Calculated properties

## Sn4CoCu [I422, tetragonal]
r2SCAN meta-GGA results
E_f: 0.15 eV per atom

## Ni8Pt [I4/mmm, tetragonal]
PET-OMat-S (machine-learned potential) results
E_f: -0.03 eV per atom